1. amorphous In-Ga-Zn oxide (In:Ga:Zn = 2:1:2), In atom (bonded to 5 O; 2.65 Å from the defect) at an O vacancy holding two H (charge +2; as one H on metal and a hydroxyl; the missing O was bonded to 3 In and 1 Ga; nearest metals Ga at 1.8 Å, In at 2.3 Å, In at 2.5 Å, In at 2.5 Å and Ga at 3.6 Å): LAK on r2SCAN geometries (remark: such values missed their lab check, which had only other elements; a learned potential made the glass) quadrupole coupling C_Q of ¹¹⁵In 297 MHz
2. the reaction MoOCl4(g) + Si2H6(g) → Mo(s) + 2 SiCl2(g) + 3 H2(g) + 1/2 O2(g): RPBE//rev-vdW-DF2 (remark: this method missed its lab check, putting depositions too far uphill) electronic reaction energy 2.76 eV, reaction free energy with each gas at 1 bar (200 °C) 0.36 eV, reaction free energy with each gas at 1 bar (300 °C) -0.09 eV, reaction free energy with each gas at 1 bar (400 °C) -0.54 eV
3. β-silicon nitride, nitrogen-on-silicon antisite defect (N(Si)), charge +1, atom: Si with 4 N at 1.72 to 1.80 Å, 2.9 Å from the defect: HSE06 ΔSCF on r2SCAN geometries (remark: such values missed their lab check; the frozen core may make Si's shifts 10 to 20% too large) core-level Si 2p binding-energy shift (relative to the perfect crystal) 0.75 eV
4. O atom loss from gaseous MnO2F to form MnOF: CCSD(T)//ωB97X-D3(BJ) (remark: not checked against measurements; some of this molecule's thresholds have a large triples correction; a ground state's spin is unsure; spin-contaminated) bond dissociation energy at 0 K 4.17 eV